Calculations on the reaction [C5H7O2]* + WF6 → F* + [C5H7O2]WF5 at a full inhibitor layer of acetylacetone (enol) (bound by Hacac + NH2* → C5H7O2* + NH3; 3.4 per nm²) on amorphous Si3N4 with 4.3 NH2 and 4.3 NH per nm² (1.16 nm² cell) with r²SCAN+rVV10 (remark: not checked against measurements; its edge-sharing tetrahedra may be unusually reactive; one patch of a glass that a learned potential made; the slab has a lower form) yield a ΔE, separated reactants → adsorbed products of -0.69 eV and a ΔE_rxn (separated reactants → separated products) of -0.30 eV.
Calculations on the reaction TiCl2* + H* → TiCl* + HCl* on Al-terminated γ-TiAl(110) with rev-vdW-DF2 (remark: this method puts whole depositions too far uphill) yield a reaction energy for separately adsorbed reactants and products of 2.45 eV.